First-principles data

formation of solid tungsten from WBr5(g) and 5/4 SiH4(g) with release of 5/4 SiBr4(g) and 5/2 H2(g) / optB88-vdW//rev-vdW-DF2 (remark: this method missed its lab check, putting depositions too far uphill) / reaction energy (electronic): -2.56 eV / Gibbs free energy of reaction at 200 °C and 1 bar partial pressure of each gas: -3.28 eV / Gibbs free energy of reaction at 300 °C and 1 bar partial pressure of each gas: -3.41 eV / Gibbs free energy of reaction at 400 °C and 1 bar partial pressure of each gas: -3.54 eV
the reaction Co(Me-amd)2(g) + 8 H2O(g) → Co(s) + 4 CO2(g) + 4 HCN(g) + 15 H2(g), Me-amd: N,N'-dimethylacetamidinate / rev-vdW-DF2 (remark: this method missed its lab check, putting depositions too far uphill) / reaction energy (electronic): 10.13 eV / Gibbs free energy of reaction at 200 °C and 1 bar partial pressure of each gas: -1.03 eV / Gibbs free energy of reaction at 300 °C and 1 bar partial pressure of each gas: -2.71 eV / Gibbs free energy of reaction at 400 °C and 1 bar partial pressure of each gas: -4.43 eV
the reaction TiF4(g) + Si3H8(g) → TiSi2(s) + SiF4(g) + 4 H2(g) / optB88-vdW//rev-vdW-DF2 (remark: this method missed its lab check, putting depositions too far uphill) / reaction energy (electronic): -1.26 eV / Gibbs free energy of reaction at 200 °C and 1 bar partial pressure of each gas: -2.56 eV / Gibbs free energy of reaction at 300 °C and 1 bar partial pressure of each gas: -2.80 eV / Gibbs free energy of reaction at 400 °C and 1 bar partial pressure of each gas: -3.04 eV